Computed values

- RbK3(NO3)4 (space group R32): r²SCAN shifted to the HSE06 gap ordinary index n_o at 589 nm (E ⊥ c) 1.57, n_c(589 nm) 1.33
- C6H3O2NCl2 (space group P-1): r²SCAN+rVV10 shifted to the HSE06 gap n (λ = 589 nm, E ⊥ ac) 1.58, index of refraction at 589 nm for light polarized 25° from the c-axis 1.97, index of refraction at 45° to the a-axis for a wavelength of 589 nm 2.14
- Cs2Ag2ZrSe4 (cesium silver zirconium selenide) (space group C222): r²SCAN+rVV10 shifted to the HSE06 gap n_a(589 nm) 2.47, n (E ∥ b, λ = 589 nm) 2.41, n_c(589 nm) 2.47
- BaPr2PdO5 (barium praseodymium palladium oxide) (space group P4/mbm): r²SCAN shifted to the HSE06 gap ordinary index n_o at 589 nm (E ⊥ c) 2.19, n_c(589 nm) 2.25
- CsRbAuAs (cesium rubidium gold arsenide) (space group P21/m): r²SCAN+rVV10 shifted to the HSE06 gap index of refraction at 30° to the a-axis for a wavelength of 589 nm 2.57, index of refraction at 589 nm for light polarized 48° from the c-axis 3.39, n (E ∥ b, λ = 589 nm) 3.56
- Hf2Ir2BiSb (hafnium iridium bismuth antimonide) (space group Pm): r²SCAN shifted to the HSE06 gap + SOC index of refraction at 589 nm for light polarized 49° from the c-axis 4.37, n (E ∥ b, λ = 589 nm) 4.39, index of refraction at 29° to the a-axis for a wavelength of 589 nm 4.43
- Na4CoIr3S8 (sodium cobalt iridium sulfide) (space group R-3m): r²SCAN shifted to the HSE06 gap ordinary index n_o at 589 nm (E ⊥ c) 3.52, n_c(589 nm) 2.63
- K2Sn3Cl8 (potassium tin chloride) (space group C2/m): r²SCAN+rVV10 shifted to the HSE06 gap index of refraction at 7° to the a-axis for a wavelength of 589 nm 1.99, n (E ∥ b, λ = 589 nm) 2.01, refractive index at 589 nm nearly normal to the ab plane 2.01
- LiMo2O5(AsO4) (space group Pmmn): r²SCAN shifted to the HSE06 gap n_a(589 nm) 2.08, n (E ∥ b, λ = 589 nm) 2.00, n_c(589 nm) 1.88
- K2PbCl4 (potassium lead chloride) (space group Pbam): r²SCAN+rVV10 shifted to the HSE06 gap n_a(589 nm) 1.79, n (E ∥ b, λ = 589 nm) 1.81, n_c(589 nm) 1.82
- CrVCl4 (chromium vanadium chloride) (space group C2/c): r²SCAN+U shifted to the HSE06 gap refractive index at 589 nm nearly normal to the ab plane 1.81, index of refraction at 4° to the a-axis for a wavelength of 589 nm 1.85, n (E ∥ b, λ = 589 nm) 1.86
- AmSiBO5 (space group P31): r²SCAN shifted to the HSE06 gap ordinary index n_o at 589 nm (E ⊥ c) 1.81, n_c(589 nm) 1.79
- NaCu2NpCl8 (sodium copper neptunium chloride) (space group P-1): r²SCAN+rVV10 shifted to the HSE06 gap index of refraction at 589 nm for light polarized 51° from the c-axis 1.78, index of refraction at 24° to the a-axis for a wavelength of 589 nm 1.80, refractive index at 589 nm for light polarized at 30° to b 1.94
- LaCuMgTe3 (lanthanum copper magnesium telluride) (space group P21/m): r²SCAN+rVV10 shifted to the HSE06 gap n(589 nm) for E ⊥ bc 3.42, n (E ∥ b, λ = 589 nm) 3.52, n_c(589 nm) 3.75
- NbSb3O8 (space group Pc): r²SCAN shifted to the HSE06 gap index of refraction at 4° to the a-axis for a wavelength of 589 nm 2.25, refractive index at 589 nm nearly normal to the ab plane 2.34, n (E ∥ b, λ = 589 nm) 2.38
- YInO3 (yttrium indium oxide) (space group R-3c): r²SCAN shifted to the HSE06 gap ordinary index n_o at 589 nm (E ⊥ c) 2.06, n_c(589 nm) 1.96
- TbYSi2O7 (space group C2): r²SCAN shifted to the HSE06 gap index of refraction at 589 nm for light polarized 3° from the c-axis 1.69, n (E ∥ b, λ = 589 nm) 1.74, principal refractive index at 589 nm (axis close to the bc-plane normal) 1.75
- As2Se2S (space group R3m): r²SCAN+rVV10 shifted to the HSE06 gap ordinary index n_o at 589 nm (E ⊥ c) 6.98, n_c(589 nm) 5.97; vs experiment: As2Se2S (amorphous): refractive index 2.7 (at 1550 nm)
- RbSr4(BO3)3 (space group Ama2): r²SCAN shifted to the HSE06 gap n_a(589 nm) 1.71, n (E ∥ b, λ = 589 nm) 1.71, n_c(589 nm) 1.74
- Bi2Mo3O12 (bismuth molybdenum oxide) (space group P21/c): r²SCAN shifted to the HSE06 gap n (E ∥ b, λ = 589 nm) 2.32, index of refraction at 589 nm for light polarized perpendicular to the ab-plane 2.41, n_a(589 nm) 2.47
- Y14Ge4O29F5 (space group P1): r²SCAN shifted to the HSE06 gap refractive index n for 589 nm light polarised nearly perpendicular to (010) 1.97, n_a(589 nm) 2.02, refractive index at 589 nm nearly normal to the ab plane 2.11
- Mg3CrN3 (magnesium chromium nitride) (space group P63/mmc): r²SCAN shifted to the HSE06 gap ordinary index n_o at 589 nm (E ⊥ c) 2.14, n_c(589 nm) 5.77
- KGdP4O12 (space group C2/c): r²SCAN shifted to the HSE06 gap n (E ∥ b, λ = 589 nm) 1.58, index of refraction at 8° to the a-axis for a wavelength of 589 nm 1.58, refractive index at 589 nm nearly normal to the ab plane 1.60
- GeH3SCl3 (space group Cm): r²SCAN+rVV10 shifted to the HSE06 gap index of refraction at 16° to the a-axis for a wavelength of 589 nm 2.10, index of refraction at 589 nm for light polarized 14° from the c-axis 2.14, n (E ∥ b, λ = 589 nm) 2.17